Computed values

Task: estimate the vdW-DF2 result for a bismuth atom occupying a tin lattice site (next to 4 Si) in Sn2Ge3Si7 (P3m1) (1/6 substitution) (remark: doubtful: it includes the strain energy of another functional's geometry).
Answer: substitution energy E_sub 1.12 eV

Task: estimate the LDA result for a (100) slab of YCu2Ge2 (I4/mmm) (thickness t = 8.0 Å).
Answer: density of states N(E) averaged over approximately EF ± 0.2 eV 0.510 states/eV per atom

Q: What does PBE give for Bi2FeRuO6 (R3)?
A: The heat of formation is -1.06 eV atom⁻¹.

Q: What does PBE give for a (100) slab of orthorhombic PtSi (thickness t = 5.6 Å)?
A: The density of states N(E) averaged over approximately EF ± 0.2 eV is 0.547 states/eV per atom.